First-principles data

Task: estimate the r²SCAN result for Al3P2Sb in I-4m2, tetragonal.
Answer: V/N 23.2 Å3/atom

Q: What does GGA-PBEsol give for Rh2CdAu3Zn6 in I4mm, tetragonal?
A: The V/N is 14.8 Å3/atom.

Q: What does vdW-DF-C09 give for Y2SiC2N6 in C2/m?
A: The formation energy from the elements is -0.93 eV/atom.

Q: What does HSE give for alpha-zinc pyrovanadate in C2/c, monoclinic (shear strain of +2.25% between the [010] and [100] directions)?
A: The calculated minimum direct band gap is 4.139 eV.

Q: What does PET-OMat-S (machine-learned potential) give for ordered Cd0.75Zn0.25Se in Amm2, orthorhombic (remark: without LO-TO splitting)?
A: The highest phonon wavenumber at q = 0 (without LO–TO splitting) is 183 cm-1.

Task: estimate the HISS result for In2Au3P5 in R3m, rhombohedral.
Answer: electronic DOS in a window of about ±0.2 eV centered on the Fermi energy 0.418 states/eV per atom

Task: estimate the TPSS result for LiYSe2 in R3m, rhombohedral (remark: doubtful: it includes the strain energy of another functional's geometry).
Answer: formation energy from the elements -1.76 eV/atom

Q: What does GGA-PBEsol give for Pb6SSe5 in C2/m, monoclinic (-0.5% isotropic strain within the (100) plane) (remark: without LO-TO splitting)?
A: The highest phonon wavenumber at q = 0 (without LO–TO splitting) is 169 cm-1.